{"formula": "WMoS2Se2", "sg": "P3m1", "case": "-2.4% biaxial strain in the (0001) plane", "xc": "GFN1-xTB (tight binding)", "remark": "doubtful: it relaxed to a cell whose proportions differ from the given one's by over 8%", "E(ε) − E(0) [meV/atom]": 12.92, "average in-plane stress (σxx + σyy)/2 (tensile > 0) [GPa]": -4.980}
{"formula": "Zn2SnO4", "sg": "Pbam", "case": "+1% biaxial strain in the (001) plane, other dimensions held", "xc": "PET-OMAD-S (machine-learned potential)", "E(ε) − E(0) [meV/atom]": 2.423, "average in-plane stress (σxx + σyy)/2 (tensile > 0) [GPa]": 3.282}
{"formula": "monoclinic AgLaSTe", "sg": "P2_1/c", "case": "(010)-plane biaxial strain: +1.6%, cell clamped out of plane", "xc": "DFT (PBE)", "E(ε) − E(0) [meV/atom]": 4.560, "average in-plane stress (σxx + σyy)/2 (tensile > 0) [GPa]": 1.767}
{"formula": "orthorhombic TiSO5", "sg": "Pnma", "case": "(100)-plane biaxial strain: +1.6%, cell clamped out of plane", "xc": "PET-OMAD-S (machine-learned potential)", "E(ε) − E(0) [meV/atom]": 4.517, "average in-plane stress (σxx + σyy)/2 (tensile > 0) [GPa]": 3.191}
{"formula": "rhombohedral Ge3Si5C5Sn3", "sg": "R3m", "case": "+1.5% (0001) biaxial strain", "xc": "PET-OMat-S (machine-learned potential)", "E(ε) − E(0) [meV/atom]": 4.580, "average in-plane stress (σxx + σyy)/2 (tensile > 0) [GPa]": 2.876}
{"formula": "SnSb2Te4", "case": "sheet, +1% biaxial strain in its plane", "xc": "MACE-MPA-0 (machine-learned potential)", "E(ε) − E(0) [meV/atom]": 1.161, "mean normal membrane stress (tension positive) [N/m]": 0.774}
{"formula": "monoclinic NbAlN2Br2", "sg": "Pm", "case": "+1% (100) biaxial strain", "xc": "PBE+D3(BJ)", "E(ε) − E(0) [meV/atom]": 3.194, "average in-plane stress (σxx + σyy)/2 (tensile > 0) [GPa]": 3.012}
{"formula": "LuIn2Ga", "sg": "P4/mmm", "case": "+1.6% uniaxial strain along [100]", "xc": "DFT (PBEsol)", "remark": "doubtful", "E(ε) − E(0) [meV/atom]": 1.057}
{"formula": "10H-ZnS", "sg": "P63mc", "case": "-3% biaxial strain in the (10-10) plane", "xc": "PET-OMat-S (machine-learned potential)", "E(ε) − E(0) [meV/atom]": 15.13, "average in-plane stress (σxx + σyy)/2 (tensile > 0) [GPa]": -4.012}
{"formula": "HfTi4N5", "sg": "I4/m", "case": "-4.5% biaxial strain in the (100) plane", "xc": "GFN1-xTB (tight binding)", "E(ε) − E(0) [meV/atom]": 51.85, "average in-plane stress (σxx + σyy)/2 (tensile > 0) [GPa]": -21.50}
{"formula": "cubic InF3 (indium trifluoride)", "sg": "Pm-3m", "case": "-1.2% (001) biaxial strain", "xc": "r2SCAN meta-GGA", "E(ε) − E(0) [meV/atom]": 5.146, "average in-plane stress (σxx + σyy)/2 (tensile > 0) [GPa]": -3.360}
{"formula": "ordered InSe0.5S0.5", "case": "two-dimensional crystal, in-plane εxx = εyy = +1.2%", "xc": "PET-MAD-S 1.6 (machine-learned potential)", "E(ε) − E(0) [meV/atom]": 2.292, "mean normal membrane stress (tension positive) [N/m]": 0.877}
{"formula": "rhombohedral ordered Sc0.75In0.25N", "sg": "R-3m", "case": "uniaxially strained by -1.5% along [1-100]", "xc": "DFT (PBE)", "E(ε) − E(0) [meV/atom]": 2.998, "σ (uniaxial, tension positive) [GPa]": -5.258}
{"formula": "orthorhombic perovskite barium metatitanate", "case": "uniaxially strained by +4.5% along [100]", "xc": "MACE-MPA-0 (machine-learned potential)", "E(ε) − E(0) [meV/atom]": 13.14, "σ (uniaxial, tension positive) [GPa]": 6.872}
{"formula": "hexagonal ZnCo", "sg": "P-6m2", "case": "+2.25% (0001) biaxial strain", "xc": "DFT (PBEsol)", "remark": "doubtful", "E(ε) − E(0) [meV/atom]": 10.12}
{"formula": "PbSi4Ge5", "sg": "I-4m2", "case": "+1% biaxial strain in the (001) plane", "xc": "PET-OMAD-S (machine-learned potential)", "E(ε) − E(0) [meV/atom]": 1.343, "average in-plane stress (σxx + σyy)/2 (tensile > 0) [GPa]": 0.934}
{"formula": "tetragonal Cd7Si", "sg": "P4/mmm", "case": "uniaxially strained by -0.5% along [001]", "xc": "PET-MAD-S 1.6 (machine-learned potential)", "E(ε) − E(0) [meV/atom]": 0.084, "σ (uniaxial, tension positive) [GPa]": -0.265}
{"formula": "fluorite-type cobalt disilicide", "case": "+0.5% (001) biaxial strain", "xc": "GFN1-xTB (tight binding)", "E(ε) − E(0) [meV/atom]": 0.295, "average in-plane stress (σxx + σyy)/2 (tensile > 0) [GPa]": 0.730}
{"formula": "orthorhombic Al3GaInP5", "sg": "Imm2", "case": "+1.2% (010) biaxial strain", "xc": "PET-OMat-S (machine-learned potential)", "E(ε) − E(0) [meV/atom]": 3.098, "average in-plane stress (σxx + σyy)/2 (tensile > 0) [GPa]": 1.872}
{"formula": "AlGaHfMoO8", "sg": "Cm", "case": "+2.4% biaxial strain in the (010) plane, other dimensions held", "xc": "r2SCAN meta-GGA", "E(ε) − E(0) [meV/atom]": 16.02, "average in-plane stress (σxx + σyy)/2 (tensile > 0) [GPa]": 8.373}
{"formula": "tetragonal ordered PbSe0.5Te0.5", "sg": "P4/mmm", "case": "uniaxially strained by +1.5% along [110]", "xc": "DFT (PBE)", "E(ε) − E(0) [meV/atom]": 2.287, "σ (uniaxial, tension positive) [GPa]": 1.466}
{"formula": "SnSiO4", "sg": "Cmmm", "case": "+2.4% biaxial strain in the (010) plane, other dimensions held", "xc": "rigid-ion Morse (force field)", "E(ε) − E(0) [meV/atom]": 24.45, "average in-plane stress (σxx + σyy)/2 (tensile > 0) [GPa]": 15.22}
{"formula": "cubic scandium dodecaboride", "case": "-0.75% (110) biaxial strain", "xc": "PET-MAD-S 1.6 (machine-learned potential)", "E(ε) − E(0) [meV/atom]": 1.480, "average in-plane stress (σxx + σyy)/2 (tensile > 0) [GPa]": -4.179}
{"formula": "monoclinic FeNi", "sg": "C2/m", "case": "uniaxially strained by -3% along [010]", "xc": "MEAM (force field)", "E(ε) − E(0) [meV/atom]": 8.590, "σ (uniaxial, tension positive) [GPa]": -8.343}